Formula; Space group; Case; Method; Result
MgPbS2; P-4m2; on the lattice of MgHgS2; DFT-PBEsol; "nearest-neighbor distance averaged over all atoms 2.421 angstrom; Pb-site bond length averaged over the 4 nearest neighbours 2.683 angstrom"
TiSi; #65; -4.5% biaxial strain in the (001) plane, other dimensions held; DFT-PBEsol; "nearest-neighbor distance averaged over all atoms 2.566 angstrom; shortest Ti–neighbor distance in the first coordination shell 2.566 angstrom; longest Ti bond length in the first coordination shell 2.729 angstrom"